DFT results

an O vacancy near the interface of amorphous SiO2 on monolayer MoS2, 6.5 Å into the amorphous SiO2 from interface 2, at a site bonded to 2 Si, Fermi level at the VBM of monolayer MoS2, against O2 molecules
functional: HISS
remark: one site in one model; a nearby site is lower; a lower state of another sort isn't counted; not converged with the cell's size; not checked against measurements
E^f (q = +1): 7.69 eV

reaction cyclo[CCHCHCHCHCH]* → cyclo[CCCHCHCHCH]* + H* on Si/Ti-terminated C54-TiSi2(131) (axes a < b < c)
functional: harmonic transition-state theory on r2SCAN+rVV10//rev-vdW-DF2
remark: the same calculation in rev-vdW-DF2 missed its lab check on barriers
log10(k_1/s⁻¹), forward step, T = 200 °C: 5.1
log10(k_1/s⁻¹), forward step, T = 300 °C: 6.5
log10(k_1/s⁻¹), forward step, T = 400 °C: 7.5
common logarithm of the rate constant of the back reaction in s⁻¹ per site, at 300 °C and unit coverages: 7.0

PH3(ads) → PH2(ads) + H(ads) on Al-terminated NiAl(100)
functional: rev-vdW-DF2
remark: not checked against measurements
reaction energy for separately adsorbed reactants and products: -1.22 eV

β-Si3N4(0001) with NH2 and NH coverages of 6.0 and 6.0 nm⁻², loss peak (mostly the scissor of NH2 bonded to Si) in the infrared difference spectrum (after less before, reacting groups only, field normal to the surface, 20 cm-1 line width) of the step N-HfCl3* + N2H4 → N-HfCl2(NHNH2)* + HCl (earlier: HfCl4 binds at N-H and loses Cl as HCl), cell covering 1.5 square nanometres
functional: r2SCAN+rVV10
remark: such values missed their lab check in r2SCAN+rVV10; the product may have lower forms
band position (harmonic approximation): 1551 1/cm

wurtzite gallium mononitride, Li dopant on a Ga site neighboring a B dopant on a Ga site, charge -1, spin 1/2, about C1 symmetry, nucleus: Ga with 4 N at 1.93 to 2.01 Å, 2.01 Å from the atom with the most spin
functional: PBEsol on HSE06 geometries
remark: the isotropic part lacks core polarization
isotropic hyperfine parameter a(⁶⁹Ga): -77.2 MHz
anisotropic part (A∥ − a_iso)/2 of the ⁶⁹Ga hyperfine interaction: -1.12 MHz

the gas-phase dissociation Ti(SiH3)(NMe2)3 → Ti(SiH3)(NMe2)2 + NMe2
functional: r2SCAN-D4//ωB97X-D3(BJ)
remark: not checked against measurements
BDE(0 K): 3.56 eV

one Be interstitial in carbon-doped oxide (SiCOH) with one in four bridges being CH2, averaged over the lowest-energy site in each cell
functional: r2SCAN meta-GGA
remark: not checked against measurements; the glass is a bond-switching model
(2+/0) charge transition level above the VBM: 2.09 eV

exchange reaction MoF6(g) + Ga(CH3)3(g) → Mo(CH3)F5(g) + Ga(CH3)2F(g)
functional: ωB97X-D3(BJ)
Mo-C distance (new bond, first product): 2.11 Å
Mo-C Mayer BO (bond formed, product 1): 1.10
Hirshfeld atomic charge of molybdenum in product 1: 1.07 e
length of the newly formed Ga–F bond in the second product: 1.78 Å
Ga–F Mayer bond order in the second product (new bond): 0.93
Ga Hirshfeld charge (product 2): 0.59 e

reaction Al(CH3)3* → Al(CH3)2* + CH3* on Al-terminated γ-TiAl(110) precovered with 6.6 I per nm², 1.37 nm² of surface per periodic cell
functional: harmonic transition-state theory on rev-vdW-DF2
remark: this method missed its lab check on clean surfaces' barriers; the saddle has no imaginary mode on a rigid slab; the surface itself rearranges; the layer rearranges into a higher form than its reference, and a lower one may exist; may include a further rebuilding of the surface; getting through the layer probably has a higher barrier; may be too fast, as any rise to the separated fragments isn't counted
log10 of the reactive sticking coefficient at 300 °C, neglecting site blocking by the layer: -18.5

GeSe2 (amorphous), one HCl molecule, at one cell's bottleneck, in a ring of 10 Ge and 10 Se atoms, centred 2.49 Å from the nearest atom of the undisturbed glass, closest contact H to Se 2.03 Å
functional: r2SCAN+rVV10
remark: a learned potential made the glass
jump length across the barrier: 6.3 Å
maximum net displacement of a glass atom in the jump over the barrier: 0.2 Å
single-jump E_a from the less stable side (coarser settings): 0.58 eV
energy barrier for that single jump from its lower-energy side at coarser settings: 0.71 eV

a-InGaZnO (In:Ga:Zn = 1:4:1), In atom (bonded to 5 O; 3.83 Å from the defect) at an O vacancy holding one H (charge -1; as H on metal; the missing O was bonded to 3 Ga; nearest metals Ga at 1.7 Å, Ga at 1.7 Å, Ga at 1.7 Å, Ga at 3.5 Å and Ga at 3.7 Å)
functional: LAK on r2SCAN geometries
remark: such values missed their lab check, which had only other elements; a learned potential made the glass; metals trap two of the electrons, and in HSE06 such forms are almost never as stable as charge +1
quadrupole coupling constant C_Q of ¹¹⁵In: 174 MHz

rhombohedral lanthanum aluminium oxide (space group R-3c, No. 167), Au dopant on a La site
functional: HSE06 hybrid DFT
remark: a lower state may be missing
highest stable charge state: 1 e